1. TiMo3 (Immm): PET-MAD-S 1.6 (machine-learned potential) frequency of the lowest Γ-point optical mode (negative values denote imaginary frequencies) 177.8 cm^-1